DFT results

compound & space group & functional & result \\
\hline
Ti5PtSb2 & I4/mcm & r2SCAN & main component V_zz of the EFG tensor at Pt -11.3 ×10²¹ V/m²; asymmetry parameter η of the Pt EFG tensor 0.00 \\
Tl4HgPu3O12 & C2/m & r2SCAN+U & main component V_zz of the EFG tensor at Hg -52.0 ×10²¹ V/m²; asymmetry parameter η of the Hg EFG tensor 0.03; magnitude of C_Q(Hg) 487 MHz; highest zero-field quadrupole resonance frequency of the Hg nuclei 244 MHz \\
Sr2Pt4AgIn3 & P-4m2 & r2SCAN & main component V_zz of the EFG tensor at Ag 0.31 ×10²¹ V/m² \\
Sr5Mg2Zn & Pbam & r2SCAN & main component V_zz of the EFG tensor at Mg -0.41 ×10²¹ V/m²; asymmetry parameter η of the Mg EFG tensor 0.98; magnitude of C_Q(Mg) 1.98 MHz; highest zero-field quadrupole resonance frequency of the Mg nuclei 0.527 MHz; main component V_zz of the EFG tensor at Zn 3.08 ×10²¹ V/m²; asymmetry parameter η of the Zn EFG tensor 0.36 \\
Y2IrPd3In2 & P3m1 & r2SCAN & main component V_zz of the EFG tensor at Ir -4.87 ×10²¹ V/m²; asymmetry parameter η of the Ir EFG tensor 0.00; magnitude of C_Q(Ir) 96.2 MHz; highest zero-field quadrupole resonance frequency of the Ir nuclei 48.1 MHz \\
Sc5Ru4Hg & P4/mmm & r2SCAN & main component V_zz of the EFG tensor at Hg -15.7 ×10²¹ V/m²; asymmetry parameter η of the Hg EFG tensor 0.00; magnitude of C_Q(Hg) 147 MHz; highest zero-field quadrupole resonance frequency of the Hg nuclei 73.3 MHz \\
Zr5CoPt2 & Pbam & r2SCAN & main component V_zz of the EFG tensor at Pt 26.7 ×10²¹ V/m²; asymmetry parameter η of the Pt EFG tensor 0.72 \\
VCo2Pt8 & C2/m & r2SCAN & main component V_zz of the EFG tensor at V -0.69 ×10²¹ V/m²; asymmetry parameter η of the V EFG tensor 0.98; main component V_zz of the EFG tensor at Co -1.85 ×10²¹ V/m² \\
ZrIr3B2 & P6/mmm & r2SCAN & main component V_zz of the EFG tensor at Ir 11.0 ×10²¹ V/m²; asymmetry parameter η of the Ir EFG tensor 0.48 \\
Rh5AuGa4 & P4/mmm & r2SCAN & main component V_zz of the EFG tensor at Au 5.16 ×10²¹ V/m²; asymmetry parameter η of the Au EFG tensor 0.00; magnitude of C_Q(Au) 68.3 MHz; highest zero-field quadrupole resonance frequency of the Au nuclei 34.1 MHz \\
V7Au & I4/mmm & r2SCAN & main component V_zz of the EFG tensor at Au 2.63 ×10²¹ V/m²; asymmetry parameter η of the Au EFG tensor 0.00; magnitude of C_Q(Au) 34.7 MHz; highest zero-field quadrupole resonance frequency of the Au nuclei 17.4 MHz \\
Pd12Ag3Au & P4/mmm & r2SCAN & main component V_zz of the EFG tensor at Au -0.29 ×10²¹ V/m²; asymmetry parameter η of the Au EFG tensor 0.00; magnitude of C_Q(Au) 3.90 MHz; highest zero-field quadrupole resonance frequency of the Au nuclei 1.95 MHz \\
MgNi2IrC & P4/mmm & r2SCAN & main component V_zz of the EFG tensor at Ir -23.0 ×10²¹ V/m²; asymmetry parameter η of the Ir EFG tensor 0.00; magnitude of C_Q(Ir) 453 MHz; highest zero-field quadrupole resonance frequency of the Ir nuclei 226 MHz \\
OsSe2Cl12 & Fdd2 & r2SCAN+rVV10 & main component V_zz of the EFG tensor at Os 32.5 ×10²¹ V/m²; asymmetry parameter η of the Os EFG tensor 0.62; magnitude of C_Q(Os) 677 MHz; highest zero-field quadrupole resonance frequency of the Os nuclei 360 MHz \\
Y4Pt3Au & Pmm2 & r2SCAN & main component V_zz of the EFG tensor at Au 17.7 ×10²¹ V/m²; asymmetry parameter η of the Au EFG tensor 0.80; magnitude of C_Q(Au) 235 MHz; highest zero-field quadrupole resonance frequency of the Au nuclei 129 MHz \\
SrCa2IrO6 & P21/c & r2SCAN & main component V_zz of the EFG tensor at Ir -6.87 ×10²¹ V/m²; asymmetry parameter η of the Ir EFG tensor 0.56; magnitude of C_Q(Ir) 136 MHz; highest zero-field quadrupole resonance frequency of the Ir nuclei 71.2 MHz \\